Computed values

Q: What does r2SCAN ΔSCF on HSE06 geometries give for an O atom (bonded to 1 Si at 1.53 Å; 0.0 Å from the defect's centre; 5.4 Å into the amorphous SiO2 from the interface) at an O dangling bond (backed by one Si) (charge -1; 5.5 Å into the amorphous SiO2 from the interface) in a stack of SiO₂ on Si₀.₇₅Ge₀.₂₅(001) biaxially strained to the Si lattice constant (remark: atoms' shifts narrowly missed their lab check; one small model of the interface; the alloy is an ordered stand-in)?
A: The core-level O 1s binding-energy shift (relative to the same atom without the defect) is -5.20 eV.

Task: estimate the transition-state theory on r2SCAN+rVV10 result for the reaction Mo(C6H6)2 → Mo(C6H6)* + C6H6* on clean (110) facet of W (surface cell area 1.13 nm², p = 10 Pa) (remark: this method missed its lab check on sticking probabilities; a higher saddle may lie on the way; crowded by its periodic images; the adsorbed molecule has a nearly broken bond; with estimated vibrations).
Answer: log10 of the prefactor of the reaction from the adsorbed state in s⁻¹ (250 °C) 13.8 and log10 of the rate constant of the reaction from the adsorbed state in s⁻¹ (250 °C) -1.0